monoclinic ZrO2 (P21/c), Ti on Zr's site next to interstitial O, charge +2, atom: Zr with 8 O at 2.08 to 2.69 Å, 2.7 Å from the defect / r2SCAN / ground-state Bader charge of Zr 2.68 e / Zr Bader charge variation ΔQ with respect to the perfect lattice 0.02 e